| compound | symmetry | system | method | remark | axial ⁹¹Zr hyperfine coupling b (A∥ = a + 2b) [MHz] |
|---|---|---|---|---|---|
| HfZrO4 | Pc | Y on Hf's site next to interstitial H, polar orthorhombic phase, Hf and Zr in alternate (001) planes, charge -1, spin 1/2, about C1 symmetry, nucleus: Zr with 7 O at 2.10 to 2.30 Å and 1 H at 2.57 Å, with the most spin | PBEsol on HSE06 geometries | hardly checked against measurements for such a metal; this charge is never the stable one; the orbital term is left out, and may be large; the isotropic part lacks core polarization | -15.1 |